Calculated properties

* NiAl (Pm-3m), dissolved Ag, rich limits set by the pure elements or spontaneous vacancies, ignoring other compounds: optB86b-vdW on r²SCAN geometries (remark: the same calculation in r2SCAN missed its lab check) activation energy for Al-vacancy-mediated diffusion at equilibrium under Ni-rich conditions, referenced to the most stable site 2.73 eV, Q (V_Al mechanism, equilibrium, Al-rich, from the most stable site) 4.62 eV
* copper dialuminide (CuAl₂) (No. 140), Ir dissolved, element-rich limits at μ_i = μ_i(pure element) or where a vacancy formation energy reaches zero, other compounds neglected: PBEsol on r²SCAN geometries (remark: the same calculation in r2SCAN missed its lab check; this route is in doubt) activation energy for Al-vacancy-mediated diffusion at equilibrium under Cu-rich conditions, referenced to the most stable site 3.02 eV, Q (V_Al mechanism, equilibrium, Al-rich, from the most stable site) 4.07 eV
* titanium trialuminide (TiAl₃) (No. 139), Ir dissolved, element-rich limits at μ_i = μ_i(pure element) or where a vacancy formation energy reaches zero, other compounds neglected: RPBE on r²SCAN geometries (remark: the same calculation in r2SCAN missed its lab check; this route is in doubt) activation energy for Al-vacancy-mediated diffusion at equilibrium under Ti-rich conditions, referenced to the most stable site 2.79 eV, Q (V_Al mechanism, equilibrium, Al-rich, from the most stable site) 4.32 eV
* scandium trialuminide (Al₃Sc) (No. 221), Zn dissolved, element-rich limits at μ_i = μ_i(pure element) or where a vacancy formation energy reaches zero, other compounds neglected: PBEsol on r²SCAN geometries (remark: the same calculation in r2SCAN missed its lab check) Q (V_Al mechanism, equilibrium, Al-rich, from the most stable site) 2.62 eV, activation energy for Al-vacancy-mediated diffusion at equilibrium under Sc-rich conditions, referenced to the most stable site 1.99 eV